First-principles data

r²SCAN predicts that RbTi3NbO9 (Pmn2_1, no. 31) has a net spin moment of 0.0 μB per atom.